DFT results

According to r²SCAN, the ruthenium interstitial in MgZn7Se8 (space group F-43m) (an ordered alloy) has a QTAIM charge of the Ru atom with the defect in the +2 charge state of 0.40 e, a QTAIM charge of the Ru atom with the defect in the +1 charge state of 0.24 e and a QTAIM charge of the Ru atom with the defect in the 0 charge state of 0.08 e.